Computed values

Within HSE06, Ru on Nb's site in ferroelectric LiNbO3 (R3c) (remark: less sure for a partly filled d or f shell; the host's gap is unsure) is found to have a transition level below conduction band (-2/-3) of 1.06 eV. O interstitial in 1:3:2 (In:Ga:Zn) amorphous In-Ga-Zn oxide (at a site where it rests at charge 0 as a peroxide ion, with O bonded to Ga at 1.94 Å, Ga at 2.12 Å, and O bonded to Zn at 2.02 Å, Ga at 2.16 Å, Zn at 2.19 Å) was studied in HSE06 (remark: a learned potential made the glass; not checked against measurements, and a related check on crystals missed; a single hole may be bound too weakly; one site in one model; a lower form of another sort isn't counted), where its transition level below conduction band (0/-1) equals 1.46 eV, its transition level below conduction band (-1/-2) equals 1.99 eV, its transition level above valence band (0/-1) equals 1.33 eV and its transition level above valence band (-1/-2) equals 0.79 eV. Within DD-PBE0, H_i in a-In-Ti-O (In:Ti = 5:1) (155-atom sample no. 5) (remark: a learned potential made the glass; not checked against measurements) is found to have a transition level below conduction band (+1/-1, between each charge's most stable site, counting only the hydride at -1) of -0.63 eV and a transition level below conduction band (+1/-1, between each charge's most stable site) of -0.27 eV. Within HSE06 (relaxed in HSE06), O_i in a-In-Ga-O (In:Ga = 1:1) (at a site where it rests at charge 0 as a peroxide ion, with O bonded to Ga at 1.90 Å, In at 2.18 Å, In at 2.53 Å, and O bonded to In at 2.13 Å, In at 2.43 Å) (remark: a learned potential made the glass; not checked against measurements, and a related check on crystals missed; the RPA puts such levels lower in energy; one site in one model) is found to have a transition level below conduction band (0/-2) of 1.16 eV. O interstitial in 2:1:2 (In:Ga:Zn) amorphous In-Ga-Zn oxide (mean over sites) was studied in HSE06 (relaxed in HSE06) (remark: a learned potential made the glass; not checked against measurements, and a related check on crystals missed), where its transition level below conduction band (0/-1) equals 0.37 eV. Within HSE06, a substitutional chlorine impurity (Cl_O) in low-density (5.53 g cm⁻³) amorphous InGaZnO4 (at an O site originally bonded to Ga at 1.86 Å, Zn at 1.94 Å, In at 2.32 Å, In at 2.40 Å) (remark: a learned potential made the glass; not checked against measurements; one site in one model; one of its charges may have a lower form; the ion has left its site, so it's more like an interstitial near a neutral vacancy; includes a lasting rearrangement of the glass; a lower form of another sort isn't counted) is found to have a transition level below conduction band (+1/-1) of -0.25 eV. Mn_B defect in a freestanding h-BN monolayer was studied in r2SCAN+rVV10+SOC (remark: the conduction band edge is a weakly bound state; such values missed their lab check), where its transition level below conduction band (+1/0) equals 4.63 eV and its transition level below conduction band (0/-1) equals 2.02 eV. an O vacancy in amorphous Sn-Zn oxide (Sn:Zn = 2:1) (mean over 4 sites with 3 Sn around the O site) was studied in HSE06 (remark: a learned potential made the glass; not checked against measurements; the RPA puts such levels lower in energy; some of its traps are shallow in r2SCAN, and may ionise in a larger cell), where its transition level below conduction band (+2/0) equals -0.17 eV and its transition level below conduction band (+2/0, after any downhill hop at each charge) equals -0.49 eV. Within r2SCAN, H_i in a-In-W-O (In:W = 5:1) (165-atom sample no. 5) (remark: a learned potential made the glass; not checked against measurements; the RPA puts such levels lower in energy) is found to have a transition level below conduction band (+1/-1, between each charge's most stable site, counting only the hydride at -1) of -0.70 eV and a transition level below conduction band (+1/-1, between each charge's most stable site) of -0.49 eV. O interstitial in 3:1:1 (In:Ga:Zn) amorphous In-Ga-Zn oxide (at a site where it rests at charge 0 as a peroxide ion, with O bonded to Zn at 1.97 Å, Ga at 2.04 Å, and O bonded to In at 2.09 Å, In at 2.19 Å) was studied in HSE06 (relaxed in HSE06) (remark: a learned potential made the glass; not checked against measurements, and a related check on crystals missed; one site in one model; includes a lasting rearrangement of the glass), where its transition level below conduction band (0/-1) equals -0.25 eV, its transition level below conduction band (-1/-2) equals 1.26 eV and its transition level above valence band (-1/-2) equals 0.97 eV. F on O's site in amorphous Ga-Zn oxide (Ga:Zn = 5:1) (at an O site originally bonded to Ga at 1.79 Å, Ga at 1.88 Å, Ga at 1.91 Å) was studied in r2SCAN (remark: a learned potential made the glass; not checked against measurements; one site in one model; one of its charges may have a lower form; it settled at another place or with other bonds), where its transition level below conduction band (+1/-1) equals 0.17 eV. Within HSE06 (relaxed in HSE06), V_O in a-Sn-Zn-O (Sn:Zn = 1:1) (mean over sites) (remark: a learned potential made the glass; not checked against measurements; the RPA puts such levels lower in energy; some of its traps are shallow in r2SCAN, and may ionise in a larger cell) is found to have a transition level below conduction band (+2/0) of 0.06 eV, a transition level below conduction band (+2/0, after any downhill hop at each charge) of -0.19 eV and a transition level below conduction band (+2/0, with both charges kept at one site) of 0.21 eV.